DFT results

## AgLiCdO$_2$ [No. 156]
MACE-MPA-0 (machine-learned potential) results
remark: without LO-TO splitting
ω$_{max}$(Γ): 471 cm-1

## Pd$_4$PtAg$_4$ [No. 139], uniaxial strain ∥ [001]: +2%, transverse dimensions constant
PET-OMat-S (machine-learned potential) results
remark: without LO-TO splitting
ω$_{max}$(Γ): 162 cm-1

## B$_3$N$_2$P [No. 44], under biaxial strain of -0.5% in the (100) plane
r²SCAN results
calculated band gap: 1.06 eV

## Lu$_2$S$_2$Se [No. 71]
HSE results
remark: without LO-TO splitting
ω$_{max}$(Γ): 319 cm-1

## ScW2B4 [Immm]
GGA-PBEsol results
bulk modulus: 296 GPa

## L12 PdCu$_3$, under 3 GPa
SCAN results
density of states within about 0.2 eV of the Fermi energy: 0.365 states/eV per atom
Fermi velocity averaged over the Fermi surface: 7.274 10⁵ m/s

## TaNi$_2$ [No. 191]
LDA results
density of states within about 0.2 eV of the Fermi energy: 1.232 states/eV per atom
Fermi velocity averaged over the Fermi surface: 3.494 10⁵ m/s

## Li2NaZnF6 [Fm-3m]
r²SCAN results
calculated density: 2.777 g/cm^3
avg. NN distance r$_{NN}$: 2.111 Å
unit cell dimension a: 8.027 Å
mean bond length between the Li site and its 12 nearest neighbours: 2.840 Å

## AgIn$_3$Sb$_2$Te$_2$ [No. 115]
r²SCAN results
remark: doubtful: the gap is so narrow that the bands may be crossed or inverted
calculated band gap: 0.06 eV

## Ru$_4$Al$_9$In$_3$ [No. 10]
GGA-PBEsol results
Debye temperature derived from elastic moduli: 429.0 K

## Y₂ScNa₃O₆ [C2/m, no. 12]
r²SCAN results
volume per atom: 13.1 Å^3/atom

## delafossite CuAlO2 [R-3m], +1.5% biaxial strain in the (10-10) plane, other dimensions held
PET-OMat-S (machine-learned potential) results
lowest zone-center optical phonon frequency (negative if imaginary): 152.3 cm-1

## W$_2$N [No. 59]
mBEEF results
density of states within about 0.2 eV of the Fermi energy: 0.301 states/eV per atom

## GdY$_3$O$_4$F$_4$ [No. 8]
GGA-PBEsol results
volume per atom: 13.1 Å^3/atom

## Cd$_2$Sn$_2$BiAs$_3$ [No. 5]
r²SCAN results
bulk modulus: 48 GPa

## InAlN$_2$ [No. 156], ε$_{biax}$ = +1% in the (11$\bar{2}$0) plane, all other strains zero
HSE results
calculated minimum direct band gap: 1.963 eV
experimental value: Al0.5In0.5N (alloy, wurtzite, P63mc): optical gap 2.56 eV (film, sputtered on sapphire, degenerate n-type 10^20-10^21 cm-3, Burstein-Moss shifted)